Simulation summary

formula, space group, case, method, remark, result
Hf3NbN4, C2/m, "(100) surface, 5.2 Å film", r2SCAN, doubtful: it includes the strain energy of another functional's geometry, surface energy 3.05 J/m²
Al2SeS, P-6m2, "Pb substituting for Al (next to 1 Al and 3 S), 1 in 16", LDA, doubtful, net spin moment of the cell 0.000 μB; largest spin moment on one atom 0.000 μB